| crystal | symmetry | theory | resistivity times mean free path along worst axis [×10⁻¹⁶ Ω m²] |
|---|---|---|---|
| La2RuAu3Al4 | P-4m2 | r²SCAN | 44.2 |